Calculated properties

Q: What does DFT (r2SCAN) give for the Ti-H pair (Ti on Rh's site and interstitial H) in cubic Rh (space group Fm-3m) (108-site cell, d_pair = 4.27 Å, 1 host neighbor in common, CN(H–Rh) = 6) (remark: not checked against measurements)?
A: The binding energy (positive for attraction) is 0.019 eV.